optB86b-vdW run on Rb2InBrCl2 (space group Immm) finished: formation energy = -1.6 eV atom⁻¹
r²SCAN+rVV10 run on Tl₂Y₂C (space group No. 164) finished: average volume per atom = 23 A^3/atom
r²SCAN+rVV10 run on Ba₃GeSi₂O₉ (space group No. 15) finished: magnetic moment per atom = 0.0 μB per atom
r²SCAN, from the optical spectrum run on PdMg₂ (space group No. 139) finished: plasma frequency of the Drude term = 7.21 eV